Computed values

We ran LAK on LaYTl2S4 (space group P2/m) and found that its direction-averaged hole mass m_h (harmonic mean) is 0.424 m₀.

We ran hybrid DFT (HSE06) on TiZn5 (space group Cmmm) and found that its volume is 15.0 Å^3/atom.

When GaAl3PAs3 (space group Amm2) (+1.5% biaxial strain in the (001) plane) is calculated with PET-OMat-S (machine-learned potential), the volume is 23.3 Å^3/atom.

We ran DFT (r2SCAN) on TaNi2P2 (space group P-3m1) and found that its volume is 13.4 Å^3/atom.

When K2PdS2 (space group Cmc2_1) is calculated with r2SCAN+rVV10 (remark: doubtful), the direction-averaged hole mass m_h (harmonic mean) is 1.554 m₀.

We ran DFT (PBEsol) on LuLaN2 (space group R-3m) and found that its c44 is 104.1 GPa, its Poisson's ratio (Voigt–Reuss–Hill average) is 0.234, its longitudinal wave velocity of the polycrystalline aggregate is 5.521 km s⁻¹, its S-wave velocity of the polycrystalline material is 3.253 km s⁻¹ and its elastic-constant Debye temperature T_D is 431.3 K.

We ran DFT (r2SCAN) on FrPtF6 (space group R-3m) (+1% biaxial strain in the (0001) plane) (remark: without LO-TO splitting) and found that its maximum zone-center phonon frequency (no LO-TO splitting) is 628 cm⁻¹.

When Zr2PdAl3 (space group R-3m) is calculated with DFT (PBEsol), the heat of formation is -0.71 eV atom⁻¹.

In the lab, Tl3AsSe3 (R3m) at ambient pressure shows a band gap of 1.3 eV. We ran hybrid DFT (HSE06) on Tl3AsSe3 (thallium arsenic selenide) (space group R3m) (at 1 GPa) and found that its computed band gap E_g is 1.12 eV.

When SnSiO4 (space group I-4) (at 2.5 GPa) is calculated with hybrid DFT (HSE06), the volume is 16.6 Å^3/atom.

We ran PBE0-1/3 on Cd2OS (space group Pnma) and found that its volume is 19.0 Å^3/atom.

When ZrWMo2Si8 (space group P4/mmm) is calculated with rev-vdW-DF2, the heat of formation is -0.41 eV atom⁻¹.